Simulation summary

Task: estimate the transition-state theory with Eckart tunneling on PBE0-D3(BJ)//ωB97X-D3(BJ) result for the bimolecular gas-phase abstraction step CH3 + NiCl2 → CH3Cl + NiCl (remark: not checked against measurements; overstated, as the saddle lies below the reactants).
Answer: log10 of the rate constant in cm³ molecule⁻¹ s⁻¹ (100 °C, high-pressure limit) -10.8, log10 of the rate constant in cm³ molecule⁻¹ s⁻¹ (200 °C, high-pressure limit) -10.5, log10 of the rate constant in cm³ molecule⁻¹ s⁻¹ (300 °C, high-pressure limit) -10.5 and log10 of the rate constant in cm³ molecule⁻¹ s⁻¹ (400 °C, high-pressure limit) -10.6

Q: What does DFT (r2SCAN) give for a Ga atom (bonded to 4 O; 2.84 Å from the defect) at an O vacancy (charge +2; the missing O was bonded to 1 In, 1 Ga and 1 Zn; nearest metals In at 2.5 Å, Zn at 2.7 Å, Ga at 2.8 Å, Zn at 3.0 Å and In at 3.1 Å) in underdense amorphous InGaZnO4 of density 5.24 g/cm³ (remark: such values missed their lab check; a learned potential made the glass)?
A: The quadrupole coupling C_Q of ⁷¹Ga is 24.8 MHz and the field-gradient asymmetry η is 0.55.

Q: What does r2SCAN+rVV10 give for CF4 adsorbed on the clean Co(0001) surface (adsorbed without dissociation, 1.19/nm²)?
A: The net Bader charge on the adsorbate is -0.05 e, the work function change on adsorption is -0.16 eV and the magnitude of the adsorbate's Hirshfeld spin moment is 0.00 μB.

Task: estimate the r2SCAN+rVV10 result for an F atom (in CHF; bonded to C) of reacted CF (turned into CHF (with H from the slab, on Ru)) on ruthenium (0001) bearing a complete H adlayer in the fcc positions (adsorption density 0.99 nm⁻²) (remark: other products may be lower).
Answer: bond length F-C 1.40 Å and height above the adsorbate-free surface's top heavy atom 2.4 Å